Simulation summary

Within r2SCAN, O substituting for As at the B core of a 30° Shockley partial in boron monoarsenide (space group F-43m) (Burgers vector 1/6⟨112⟩, line along ⟨110⟩, glide plane (111), core structure: glide set, with its core atoms paired along the line, one defect per 13.5 Å of line) is found to have a d_min(O–X) in bulk, X = any neighboring atom, charge state 0 of 1.45 Å, a Löwdin atomic charge on O in the bulk (q = 0) of -0.42 e, a Hirshfeld magnetic moment of O in the bulk in charge state 0 of 0.05 μB and a relaxation volume Ω_rel in the bulk for charge state 0 of -2.3 Å³.